trigonal Ni₂Al₃ (#164), Al-rich by 0.2 at.%; PBEsol + dilute-defect thermodynamics (remark: the same calculation in r2SCAN missed its lab check on diffusion in compounds; a lower path may exist); Ea = E_f + Em for diffusion along [001] mediated by Al antisite-vacancy pairs at 300 °C, effective value: 2.83 eV; Ea = E_f + Em for diffusion along [001] mediated by Ni antisite-vacancy pairs at 300 °C, effective value: 7.37 eV; Q_eff for c-axis diffusion via divacancies at 300 °C, E_f + Em: 4.44 eV; apparent activation energy for diffusion parallel to c by the Ni interstitial mechanism at 300 °C, formation and migration energies combined: 5.82 eV
the gas-phase reaction Si(CH3)3(N(CH3)2) + Si(OH)(OSiH3)3 → Si(CH3)3(OSi(OSiH3)3) + HN(CH3)2, second reactant: a molecular model of a lone silanol; surface modeled: silica; ωB97X-D3(BJ); change in entropy from reactants to products at 298 K and 1 bar: -29.6 J/(mol K); ΔZPVE from reactants to products: 4.8 kJ mol⁻¹
a-InZnO (In:Zn = 2:1), O atom (neighbours In at 2.11 Å (which has 6 O), In at 2.20 Å (6 O), In at 2.22 Å (6 O), In at 2.58 Å (4 O); 2.79 Å from the defect) at an O vacancy holding one H (charge +1; as H on metal; the missing O was bonded to 3 In; nearest metals In at 2.0 Å, In at 2.1 Å, In at 2.8 Å, In at 3.3 Å and In at 3.7 Å); HSE06 ΔSCF on r2SCAN geometries (remark: not checked against measurements; a learned potential made the glass; without the cell's charged background, about 0.2 eV higher per unit of positive charge); ΔBE(O 1s) relative to the O mean in the defect-free film: 0.02 eV
CH₃N(CH)CH₃ + O → CH₃N(C)CH₃ + OH reaction with all species adsorbed on Ru(0001); rev-vdW-DF2 (remark: not checked against measurements); ΔEr (each adsorbed species calculated separately): 0.07 eV
the gas-phase ligand exchange Ir(MeCp)(chd) + AlH3 → IrH(chd) + AlH2(MeCp), chd: 1,3-cyclohexadiene; ωB97X-D3(BJ); new Ir–H bond length in the first product: 1.66 Å; Mayer bond order of the first product's new iridium–hydrogen bond: 0.94; Hirshfeld atomic charge of iridium in product 1: 0.11 e; Al-C distance (new bond, second product): 2.22 Å; BO_Mayer(Al–C) of the new bond in product 2: 1.86; Hirshfeld partial charge q(Al) in the second product: 0.39 e
bare amorphous HfO2, etch step *HfF3 + HF(g) → *HfF3-F + H (on 1 O) (HF splitting its H-F bond; once the site has reacted with 3 HF), 1.19 nm² cell; RPBE//r2SCAN+rVV10 (remark: not checked against measurements; one patch of a glass that a learned potential made); binding energy of the reactant on the surface before reaction (negative if bound): -0.29 eV
β-Si3N4(0001) with 6.0 NH2 and 6.0 NH per nm², band of the rock of NH2 bonded to N (mixed with the bend of NH bonded to Mo and N; one mode per cell) at the reacting site after the step N-MoF5* + N2H4 → N-MoF4(NHNH2)* + HF (earlier: MoF6 binds at N-H and loses F as HF; one surface proton had also moved), 1.5 nm² cell; r2SCAN+rVV10 (remark: such values missed their lab check in r2SCAN+rVV10; the product may have lower forms); harmonic wavenumber: 1222 cm^-1; harmonic wavenumber after deuteration (H → D): 883 cm^-1
gaseous RhCp(cod), cod: 1,5-cyclooctadiene; PBE0-D3(BJ); d_min(Rh-C), central atom to ligand: 2.097 Å; longest rhodium-carbon distance from centre to ligand: 2.283 Å; intrinsic atomic orbital charge on the central Rh: 0.72 e; Bader partial charge on the Rh centre: 0.48 e